Simulation summary

1. Li₅AgAs₂ (P6̄m2): HSE06 magnetic moment 0.00 μB per atom
2. Li3CuCl4 (I4/mmm): r2SCAN+rVV10 holes' distance to the next band at their edge 0.54 eV, electrons' least distance to the next band, among the states near their edge 2.44 eV, holes' least distance to the next band, among the states near their edge 0.46 eV, distance from the electrons' edge to the other spin's 0.00 eV, distance from the holes' edge to the other spin's 0.00 eV
3. Li₂V₈Au₃H₇ (I4̄m2): GGA-PBEsol volume 9.8 Å³ per atom
4. MgMn₂As₂ (P3̄m1): r²SCAN electron effective mass 1.21 electron masses